| Formula | Symmetry | Functional | Computed Eg^dir [eV] |
|---|---|---|---|
| HfZrS4 | P-4m2 | HSE06@PBE | 1.847 |
| aluminium vanadate (AlVO₄) | P4̄2₁m | PBE0 | 2.939 |